[RPBE + transition-state theory with r2SCAN vibrations] CaSi (Cmcm), 0.2 at.% excess Ca (remark: the same calculation in r2SCAN missed its lab check on diffusion in compounds; a lower path may exist): -d ln D/d(1/kBT) at 300 °C, D being the net-transport (not tracer) diffusivity of Ca along b = 2.44 eV, base-10 logarithm of the net-transport diffusion coefficient of calcium along [010], as distinct from its tracer value, in cm²/s at 100 °C = -39.2, base-10 logarithm of the net-transport diffusion coefficient of calcium along [010], as distinct from its tracer value, in cm²/s at 300 °C = -27.7, base-10 logarithm of the net-transport diffusion coefficient of calcium along [010], as distinct from its tracer value, in cm²/s at 400 °C = -24.3
[RPBE + transition-state theory with r2SCAN vibrations] Al4Ca (I4/mmm), 0.2 at.% excess Ca (remark: the same calculation in r2SCAN missed its lab check on diffusion in compounds; a lower path may exist): Ea of Ca net-transport diffusivity (not tracer) at 300 °C, ∥ c = 2.08 eV, log10 D_Ca (cm²/s) at 100 °C, ∥ c, net transport, not tracer = -29.6, log10 D_Ca (cm²/s) at 300 °C, ∥ c, net transport, not tracer = -19.8, log10 D_Ca (cm²/s) at 400 °C, ∥ c, net transport, not tracer = -17.0